{"formula": "bare (111)-oriented copper surface", "case": "surface Cu atom (bonded to 9 Cu, and to N of the adsorbate; 0.1 Å above the adsorbate-free surface's top heavy atom; one of 2 alike) beside intact adsorbed Me2NNH2, 1.14 nm⁻² coverage", "xc": "RPBE ΔSCF on r2SCAN+rVV10 geometries", "remark": "its lab check passed, but had no case like this", "core-level Cu 2p3/2 binding energy (from the Fermi level, calibrated to one measured line) [eV]": 932.50, "core-level Cu 2p3/2 binding-energy shift (relative to the substrate's own line) [eV]": -0.31}